Crystal & Case & Functional & Remark & Log10 of the equilibrium fractional coverage by the intact molecule, ignoring reactions (250 °C) \\
\hline
a-SiO2 (4.1 OH/nm²) & tricarbonyl(trimethylenemethane)ruthenium adsorbed on a full inhibitor layer of butyl(dimethylamino)dimethylsilane (bound by SiMe2(nBu)(NMe2) + H* → SiC6H15* + C2H7N; 2.1 per nm²), 1.45 nm² cell, gas at 10 Pa & transition-state theory on r2SCAN+rVV10 & not checked against measurements; one patch of a glass that a learned potential made; the slab has a lower form; with estimated vibrations & -10.4 \\